Computed values

We ran ωB97X-D3(BJ) on the gas-phase reaction HfCp2Cl2 + cyclo[CH2SiH2CH2SiH2] → Hf(CH2SiH2CH2SiH2Cl)Cp2Cl (second reactant: a molecular model of a carbosilane ring of two Si; surface modeled: a low-k organosilicate) (remark: another of the model's groups binds in the highest saddle, which may lie too low) and found that its ΔZPE‡ (singlet, relative to separated reactants) is 6.5 kJ/mol.